Calculated properties

| Crystal | System | Method | Remark | d(I–Ga_surf) [angstrom] | Height z (z = 0 at the top heavy atom of the adsorbate-free surface) [angstrom] |
|---|---|---|---|---|---|
| adsorbate-free β-Ga2O3(010) | I atom (bonded to Ga of the surface) of reacted SiH2I2 (split into SiH2 (on O) and 2 × I (on Ga)), coverage 0.73 per nm² | r2SCAN+rVV10 | the surface is metastable, as it has a lower form; other products may be lower | 2.54 | 2.6 |